Computed values

MoW₂Si₆ in C222, +1% (001) biaxial strain, out-of-plane dimension fixed
functional: r2SCAN
E(ε) − E(0): 4.321 meV per atom
mean biaxial stress (tension positive): 5.050 GPa

RbSbF6 in R-3, -2.4% biaxial strain in the (10-10) plane
functional: PBEsol
E(ε) − E(0): 3.189 meV per atom
mean biaxial stress (tension positive): -0.861 GPa

InGa2As2Sb in Imm2, +2% biaxial strain in the (001) plane, other dimensions held
functional: LDA
E(ε) − E(0): 8.421 meV per atom
mean biaxial stress (tension positive): 2.504 GPa

NbZrSrBaO₆ in F4̄3m, -0.8% (110) biaxial strain
functional: PET-OMat-S (machine-learned potential)
E(ε) − E(0): 1.675 meV per atom
mean biaxial stress (tension positive): -2.299 GPa

InAlSb2 in I-42d, +3% biaxial strain in the (001) plane, other dimensions held
functional: PET-MAD-S 1.6+D3(BJ) (machine-learned potential)
E(ε) − E(0): 17.70 meV per atom
mean biaxial stress (tension positive): 2.829 GPa

hexagonal H₂CdO₂, uniaxial strain ∥ [0001]: -1%
functional: PBE+D3(BJ)
E(ε) − E(0): 0.275 meV per atom
longitudinal stress in uniaxial tension (+) or compression (−): -0.500 GPa

PtNi3SiGe3 in Pm, +1.5% shear strain between [100] and [010]
functional: MACE-MPA-0 (machine-learned potential)
E(ε) − E(0): 0.854 meV per atom
shear stress τ: 1.286 GPa

In₂AuAg₅ in C222, uniaxial strain ∥ [010]: -0.8%
functional: PET-OMat-S (machine-learned potential)
E(ε) − E(0): 0.129 meV per atom
longitudinal stress in uniaxial tension (+) or compression (−): -0.174 GPa

Gd2CuO4 in I4/mmm, -1.5% uniaxial strain along [110], other dimensions held
functional: MACE-MPA-0 (machine-learned potential)
E(ε) − E(0): 3.001 meV per atom
longitudinal stress in uniaxial tension (+) or compression (−): -4.997 GPa

ordered Mg₀.₅Zn₀.₅SiO₃ in Cm, +1.5% (100) biaxial strain
functional: LDA
E(ε) − E(0): 4.693 meV per atom
mean biaxial stress (tension positive): 5.045 GPa

Cu₂SrO₂ in I4₁/amd, +2% (110) biaxial strain
functional: r2SCAN
E(ε) − E(0): 4.845 meV per atom
mean biaxial stress (tension positive): 2.735 GPa

Ti3CN2 in P-3m1, +1.6% biaxial strain in the (0001) plane
functional: GFN1-xTB (tight binding)
E(ε) − E(0): 7.010 meV per atom
mean biaxial stress (tension positive): 6.559 GPa

NiPdGeSi in Pm, +2% biaxial strain in the (100) plane
functional: MACE-MPA-0 (machine-learned potential)
E(ε) − E(0): 6.142 meV per atom
mean biaxial stress (tension positive): 3.358 GPa

CuGaW2O8 in P2, -3.6% uniaxial strain along [001], other dimensions held
functional: r2SCAN
remark: doubtful
E(ε) − E(0): 14.69 meV per atom

14H-silicon carbide, +2% (0001) biaxial strain
functional: PBE
remark: doubtful
E(ε) − E(0): 13.56 meV per atom

ordered Cd₀.₈Zn₀.₂O in R3̄m, +1.6% (0001) biaxial strain
functional: PET-OMAD-S (machine-learned potential)
E(ε) − E(0): 3.979 meV per atom
mean biaxial stress (tension positive): 3.199 GPa

Zn₂HgSeTe₂ in P3m1, -2.4% (0001) biaxial strain
functional: PBEsol
E(ε) − E(0): 9.475 meV per atom
mean biaxial stress (tension positive): -2.228 GPa

Fe2Co3PtNi6 in Pm, +1% biaxial strain in the (010) plane
functional: SevenNet-0 (machine-learned potential)
E(ε) − E(0): 1.134 meV per atom
mean biaxial stress (tension positive): 1.560 GPa

cesium hexafluorotitanate (Cs₂TiF₆) in P3̄m1, ε = +2.4% along [11̄00], all other strain components zero
functional: LDA
E(ε) − E(0): 1.854 meV per atom
longitudinal stress in uniaxial tension (+) or compression (−): 1.442 GPa

ordered Ge₂.₅Si₀.₅N₄ in Pm, +1% (100) biaxial strain
functional: PET-OMAD-S (machine-learned potential)
E(ε) − E(0): 2.584 meV per atom
mean biaxial stress (tension positive): 3.406 GPa

antifluorite lithium oxide, +2% (111) biaxial strain, out-of-plane dimension fixed
functional: PET-MAD-S 1.6 (machine-learned potential)
E(ε) − E(0): 4.412 meV per atom
mean biaxial stress (tension positive): 4.263 GPa

YScN2 in P3m1, +2% uniaxial strain along [0001]
functional: PET-MAD-S 1.6 (machine-learned potential)
E(ε) − E(0): 5.463 meV per atom
longitudinal stress in uniaxial tension (+) or compression (−): 6.705 GPa

vanadium pentoxide (V₂O₅) in Pmmn, uniaxial strain ∥ [100]: +1%
functional: PET-OMAD-S (machine-learned potential)
remark: doubtful: it relaxed to a cell whose proportions differ from the given one's by over 8%
E(ε) − E(0): 0.574 meV per atom
longitudinal stress in uniaxial tension (+) or compression (−): 1.510 GPa

AgCu2Sn in Pmn21, -1% biaxial strain in the (001) plane
functional: PBEsol
remark: doubtful
E(ε) − E(0): 1.647 meV per atom

V₂BiYO₈ in I4̄m2, -3% (110) biaxial strain
functional: CHGNet 0.3.0 (machine-learned potential)
E(ε) − E(0): 8.853 meV per atom
mean biaxial stress (tension positive): -3.329 GPa

ordered Al₀.₂₅In₀.₂₅Ga₀.₅Sb in P4̄m2, -0.5% (100) biaxial strain
functional: PET-MAD-S 1.6 (machine-learned potential)
E(ε) − E(0): 0.489 meV per atom
mean biaxial stress (tension positive): -0.500 GPa

Ni₃Pd₃FeMn in Amm2, uniaxial strain ∥ [010]: -0.75%
functional: MACE-MPA-0 (machine-learned potential)
E(ε) − E(0): 0.314 meV per atom
longitudinal stress in uniaxial tension (+) or compression (−): -1.004 GPa

VTiO₃ in R3̄, -1% (0001) biaxial strain
functional: SevenNet-0 (machine-learned potential)
remark: not the ground state
E(ε) − E(0): 1.411 meV per atom
mean biaxial stress (tension positive): -2.030 GPa

In₆As₃SbP₂ in P31m, uniaxial strain ∥ [0001]: -3%
functional: PET-OMAD-S+D3(BJ) (machine-learned potential)
E(ε) − E(0): 7.161 meV per atom
longitudinal stress in uniaxial tension (+) or compression (−): -2.789 GPa

ferroelectric lithium tantalate, +2.4% (112̄0) biaxial strain
functional: PBEsol
E(ε) − E(0): 10.12 meV per atom
mean biaxial stress (tension positive): 6.372 GPa

SnZr₄Hf₃ in Pmm2, ε = +4.5% along [001], all other strain components zero
functional: MACE-MPA-0 (machine-learned potential)
E(ε) − E(0): 18.20 meV per atom
longitudinal stress in uniaxial tension (+) or compression (−): 5.599 GPa

Pd₅Pt₃Ge₈ in Pm, +0.5% (100) biaxial strain
functional: MACE-MPA-0 (machine-learned potential)
E(ε) − E(0): 0.384 meV per atom
mean biaxial stress (tension positive): 0.740 GPa